The random-alloy phase of Cu₃V₀.₅As₁.₅O₈ (space group P1̄, No. 2) was studied in DFT-HSE06, where its calculated band gap equals 3.68 eV.

Within DFT-HSE06, a random alloy of ZnTe0.111Se0.889 (space group F-43m) is found to have a calculated band gap of 2.34 eV.